First-principles data

[r2SCAN+rVV10] CF₂/fluorinated β-Ga₂O₃(010) (F_t 2.9 nm⁻², F_br 8.7 nm⁻²), associative (non-dissociative) adsorption at 0.73 nm⁻² (remark: the surface is metastable, as it has a lower form; a bond of the surface opens): adsorbate charge state from Bader charge analysis (net charge, electron gain negative) = 0.15 e, shift in the local vacuum level above the surface upon adsorption = -0.19 eV
[r2SCAN+rVV10] acetic acid adsorbed on bare monoclinic WO3(001), associative (non-dissociative) adsorption at 0.92 nm⁻²: adsorbate charge state from Bader charge analysis (net charge, electron gain negative) = 0.08 e, shift in the local vacuum level above the surface upon adsorption = -0.74 eV